{"compound": "TaAs", "space_group": "P-6m2", "system": "neutral N interstitial, 36-atom cell", "method": "rev-vdW-DF2", "DOS near EF (about ±0.4 eV) [states/eV per atom]": 0.212}
{"compound": "FeB-type TiSi", "space_group": "Pnma", "system": "(100) facet, 12.9 Å thin film", "method": "DFT-PBE", "remark": "doubtful: it includes the strain energy of another functional's geometry", "surface formation energy [J m⁻²]": 2.4}
{"compound": "wurtzite AlSb", "method": "PBE+D3(BJ)", "calculated Eg [eV]": 0.9, "measured": "AlSb (phase not stated): band gap = 1.6 eV (indirect, conduction minimum at X)"}
{"compound": "BaPb3S2O10", "space_group": "Cm", "method": "SevenNet-l3i5 (machine-learned potential)", "volume per atom [Å^3/atom]": 17}
{"compound": "Al2AsN", "space_group": "P4/mmm", "method": "PW91", "remark": "doubtful", "DOS near EF (about ±0.4 eV) [states/eV per atom]": 0.167}
{"compound": "Ag", "space_group": "Fm-3m", "system": "(001) surface, 10.3 Å film", "method": "DFT-PBE", "remark": "doubtful: it includes the strain energy of another functional's geometry", "surface formation energy [J m⁻²]": 0.8, "measured": "Ag (Fm-3m): mean surface energy = 1.14 J/m² (crystal-vapour)"}
{"compound": "PtIn2", "space_group": "Fm-3m", "method": "DFT-PBE", "DOS near EF (about ±0.4 eV) [states/eV per atom]": 0.377}
{"compound": "cubic AlLiH₄", "space_group": "P-43m", "system": "(110) facet, 5.7 Å thin film", "method": "DFT (LDA)", "remark": "doubtful: it includes the strain energy of another functional's geometry", "surface formation energy [J m⁻²]": 0.2}
{"compound": "tetragonal Cu₂Ni₂Co", "space_group": "I4/mmm", "system": "(110) facet, 3.5 Å thin film", "method": "DFT-PBEsol", "surface formation energy [J m⁻²]": 2.2}
{"compound": "trigonal ordered AlSe₀.₇₅S₀.₂₅", "space_group": "P3m1", "system": "substitutional Cl on the S site (ClS), 1 of 4 replaced", "method": "HSE03", "remark": "doubtful", "total spin moment ms of the cell [μB]": 0.500, "maximum atom-resolved spin moment [μB]": 0.022}
{"compound": "rhombohedral CoMnNb₂Sb₂", "space_group": "R3m", "method": "DFT-PBE", "calculated largest energy gap near the Fermi level [eV]": 0.303, "calculated energy separation between the highest filled and lowest empty states [eV]": 0.303}
{"compound": "rhombohedral InLiRbCsCl₆", "space_group": "R3m", "method": "vdW-DF", "orientationally averaged effective hole mass (harmonic average) [m₀]": 1.895, "alloy formation enthalpy from the R-3m parent compounds Cs₂LiInCl₆ and Rb₂LiInCl₆ [meV/atom]": 1.556}